2H-stacked MoSe2 (P63/mmc) in which chlorine substitutes for 1% of the selenium atoms (impurity density 3.2×10²⁰ cm⁻³), layered bulk, q = 0 dopants in a periodic supercell, cell fixed at the host r2SCAN+rVV10 lattice, dopant site 3m, spin-orbit coupling not included | r²SCAN on r²SCAN+rVV10 geometries (remark: not checked against measurements; another form is close in energy, and other methods may prefer it) | Cl contribution to the conduction band minimum: 1.5 % | energy of the minority-spin conduction band edge relative to the majority-spin edge: 0.021 eV